Calculated properties

Mo2Ir2N in P6_3/mmc was studied in DFT-r2SCAN, where its bulk modulus equals 341 GPa.

Within r2SCAN+rVV10, Sc5Te4Se4 in P1 is found to have a bulk modulus of 45 GPa.

Within DFT-r2SCAN, Co3NiAlSi3 in R3 is found to have a bulk modulus of 221 GPa.

KLiCuTaS4 in Ama2 was studied in DFT-r2SCAN, where its bulk modulus equals 18 GPa.

Within r2SCAN+U, V4SiO6 in Pnma is found to have a bulk modulus of 181 GPa.

Within DFT-r2SCAN, Pb8Cd(BO3)6 in R-3 is found to have a bulk modulus of 41 GPa.

Li13MgScZr6N14 in P3 was studied in DFT-r2SCAN, where its bulk modulus equals 140 GPa.

Within DFT-PBEsol, Ti2NbN4 in Cmmm is found to have a bulk modulus of 219 GPa.

NaAcS2 in R-3m was studied in DFT-r2SCAN, where its bulk modulus equals 37 GPa.

Within DFT-r2SCAN, hafnium dioxide in C2/m is found to have a bulk modulus of 183 GPa. In experiments on HfO2 (PbCl2 type, Pnma), the bulk modulus is 340 GPa.

Within DFT-r2SCAN, Li4Cu2SbAsS8 in P1 is found to have a bulk modulus of 42 GPa.

Within DFT-r2SCAN, Zr13Pd11Cu2Pb13 in R3 is found to have a bulk modulus of 116 GPa.

Within r2SCAN+rVV10, HgP2 in P6_3/mmc is found to have a bulk modulus of 33 GPa.

Ti2RuIr2GeSi in I2_12_12_1 was studied in DFT-r2SCAN, where its bulk modulus equals 225 GPa.

RbRu2O6 in P-31m was studied in DFT-r2SCAN, where its bulk modulus equals 57 GPa.

Within DFT-r2SCAN, BeV2O6 in C2 is found to have a bulk modulus of 19 GPa.